Calculated properties

tetragonal KNaMoO2F4 (space group No. 129), (100) facet, d_slab = 9.0 Å
functional: BEEF-vdW
electron affinity: 5.51 eV

monoclinic ZnBi2O4 (space group No. 12), (010) facet, d_slab = 6.8 Å
functional: HSE06
electron affinity: 2.77 eV

AsSeCl, sheet
functional: LDA
remark: doubtful
electron affinity: 4.48 eV

rhombohedral SrIn2P2 (space group No. 166), (11-20) facet, d_slab = 4.1 Å
functional: HSEsol
electron affinity: 2.47 eV

orthorhombic LaSeCl (space group No. 62), (100) facet, d_slab = 15.0 Å
functional: HSE06
electron affinity: 4.31 eV

MgPdF4 (space group Cmmm), (010) surface, 6.7 Å film
functional: HSE06
remark: doubtful
electron affinity: 7.23 eV

monoclinic Sc4BBrCl4 (space group No. 12), (010) facet, d_slab = 7.1 Å
functional: HSE06
remark: doubtful
electron affinity: 2.36 eV

trigonal ordered K0.5Na0.5GeAs (space group No. 156), (11-20) facet, d_slab = 3.8 Å
functional: r2SCAN
electron affinity: 2.18 eV

HCdOF (space group Pmn21), (100) surface, 12.1 Å film
functional: r2SCAN+rVV10
electron affinity: 3.92 eV

trigonal Rb2NaIrBr6 (space group No. 164), (10-10) facet, d_slab = 12.7 Å
functional: PBEsol
electron affinity: 3.03 eV

monoclinic ordered In0.25Ga0.75Se0.75S0.25 (space group No. 6), atomically thin sheet, 2 ML
functional: PBEsol+D3
remark: doubtful
electron affinity: 3.82 eV

AgBi2O3F (space group P21/m), (010) surface, 3.5 Å film
functional: HSEsol+SOC
electron affinity: 2.51 eV